First-principles data

Al2 As1 P1 (P3m1, no. 156), +2% biaxial strain in the (0001) plane, other dimensions held
functional: HSE06@PBE
calculated band gap: 2.09 eV